grumiplucite (Bi$_{2}$HgS$_{4}$) by HSE06 → ΔH$_{f}$ -0.3 eV/atom
Al$_{3}$ZnNi$_{2}$Y$_{3}$ (space group P-62m, hexagonal) by OFR2 → mean density of states in a window of roughly ±0.2 eV centred on E$_{F}$ 0.555 states/eV per atom